Simulation summary

| Formula | System | Method | Remark | Isotropic hyperfine constant A_iso of ¹¹⁵In [MHz] | Smallest-magnitude eigenvalue of the In-115 hyperfine matrix [MHz] | ¹¹⁵In hyperfine coupling tensor principal component (intermediate in magnitude) [MHz] | Largest-magnitude principal value of the ¹¹⁵In hyperfine tensor [MHz] |
|---|---|---|---|---|---|---|---|
| non-crystalline In–Ga–Zn oxide with [In]:[Ga]:[Zn] = 3:1:1 | In atom (neighbours O at 2.05, 2.11, 2.14, 2.15 and 2.38 Å; nearest metal In at 3.25 Å; 5.52 Å from the defect) at an O vacancy (charge +1; the missing O was bonded to 4 In; nearest metals In at 2.2 Å, In at 2.2 Å, In at 2.3 Å, In at 2.3 Å and Ga at 3.8 Å) | HSE06 on r2SCAN geometries | not checked against measurements; a learned potential made the glass; it may ionize in a larger cell; this method's Ga and In couplings were 30 to 70% too small in two measured radicals; the isotropic part lacks core polarization; this form is never the stable one in HSE06 | 78.4 | 76.2 | 76.4 | 82.5 |